isolated slab with 8 metal-atom layers built from bulk ferroelectric Pca21 HfO2 in the (110) orientation, polar axis c, with 5 H2O taken up on each face per 36 Å² cell; one-shot HSE06 on r2SCAN+rVV10 orbitals and geometries (remark: not checked against measurements); energy above the monoclinic bulk (space group P21/c), with H2O referenced to the free molecule at 0 K: -120.8 meV per cation; parent bulk phase energy with the monoclinic (P21/c) bulk set to zero: 71.9 meV per cation
(001)-oriented polar orthorhombic Hf0.5Zr0.5O2 (space group Pca2_1) between short-circuited (0001)-oriented zirconium electrodes, 8 cation planes thick, ordered alloy, hcp Zr strained to fit the film, abrupt single-domain model, polarization counted from cubic fluorite, at the interface that the polarization points toward; r2SCAN+rVV10 (remark: not checked against measurements; the electrode is strained by up to 6.6%; an electrode reconstructed); interfacial separation (outermost film cations to first electrode plane): 2.66 angstrom; buckling of the first electrode layer: 1.01 angstrom; Bader charge summed over the near half of the electrode, per interface area: 3.13 e/nm²; mean Bader charge on the outermost oxygen atoms of the film: -1.39 e; maximum height of the film's O atoms above its outermost cation plane: 1.24 angstrom
Rh(111) with adsorbed SiHCl3; r2SCAN+rVV10//rev-vdW-DF2 (remark: the same calculation in rev-vdW-DF2 missed its lab check on binding energies; some starts fell apart, so it may be short-lived; the slab's lower magnetic state isn't used); harmonic Gibbs free energy of adsorption at 10 Pa and 200 °C: 0.41 eV; harmonic Gibbs free energy of adsorption at 10 Pa and 300 °C: 0.64 eV; harmonic Gibbs free energy of adsorption at 10 Pa and 400 °C: 0.87 eV
MoS2 monolayer with Cl on 5.7 S sites per nm², removal of one surface atom as MoCl5(g), 1.40 nm² cell; rev-vdW-DF2//r2SCAN+rVV10 (remark: not checked against measurements; a rebuilt layer, which a real surface needn't reach; an upper bound); removal energy at the easiest site found, with any ligands taken from the surface: 11.13 eV
SiHN(C(CH3)(NCH3))(CH3)(ad) on the ruthenium (10-11) crystal face; rev-vdW-DF2 (remark: some starts fell apart, so it may be short-lived); net atoms-in-molecules (AIM) charge of the adsorbate: -0.14 e; Δφ on adsorption at 0.93 nm² per adsorbate: -1.12 eV; highest harmonic vibrational frequency of the adsorbate: 3032 cm⁻¹
amorphous Si3N4 with 4.3 NH2 and 4.3 NH per nm², tricarbonyl(cycloheptatriene)molybdenum adsorbed on a full inhibitor layer of butanal (bound by butanal → C4H8O*; 0.9 per nm²), 1.16 nm² cell; transition-state theory on ωB97M-V//r2SCAN+rVV10 (remark: not checked against measurements; one patch of a glass that a learned potential made; the slab has a lower form; with estimated vibrations); Arrhenius E_des for intact molecular desorption at 250 °C: 0.87 eV; log10(k_des/s⁻¹) for molecular desorption at 150 °C: 7.6; log10(k_des/s⁻¹) for molecular desorption at 250 °C: 9.6; log10(k_des/s⁻¹) for molecular desorption at 350 °C: 10.9
amorphous oxide with a metal composition of In:Ga:Zn = 5:1:6, Zn atom (bonded to 5 O; 3.77 Å from the defect) at an O vacancy (charge +2; the missing O was bonded to 1 In and 3 Zn; nearest metals Zn at 1.8 Å, Zn at 2.4 Å, Zn at 2.5 Å, Zn at 2.9 Å and In at 3.2 Å); LAK on r2SCAN geometries (remark: such values missed their lab check; a learned potential made the glass; the sign means little, as η is near 1); ⁶⁷Zn quadrupolar coupling constant C_Q: 8.8 MHz
an O vacancy holding two H in amorphous In-Ga-Zn oxide (In:Ga:Zn = 3:1:1); HSE06 (relaxed in HSE06) (remark: a learned potential made the glass; not checked against measurements); SD over sites of the vacancy-filling reaction energy per H atom, H2 gas as source, charge 0 before and 0 after filling, EF = E_CBM: 0.18 eV